DFT results

Compound & Symmetry & Case & Functional & Magnetic moment [μB/atom] \\
\hline
Co$_{4}$Pd$_{3}$ & - & (100) thin film, roughly 10 Å in thickness, a {211} face of the cubic parent, outermost palladium substituted with nickel & DFT-PBEsol & 1.21 \\
monoclinic HfZrCoNi$_{3}$Si$_{4}$ & P2, monoclinic & - & DFT (LDA) & 0.07 \\
NiO8ICl & R3 & - & PBE0 & 0.18 \\
iron rhodium (FeRh) & - & (110) thin film, around 11 angstroms thick, outermost iron swapped out for zirconium & DFT-PBEsol & 1.17 \\